Simulation summary

trigonal Mo2S3Se (P3m1), neutral antisite sulfur on the molybdenum sublattice (next to 6 S), 24-atom cell by DFT-HSE06 (remark: doubtful: the moment doesn't fit the electron count, so bands are partly filled on this k-mesh) -> calculated HOMO-LUMO gap 0.000 eV, net spin magnetisation per cell 1.5 μB, maximum local spin moment 0.267 μB
cubic K2BiNbO6 (Fm-3m), tungsten dopant on a bismuth site, 1 in 4 by DFT-PBEsol -> calculated HOMO-LUMO gap 0.000 eV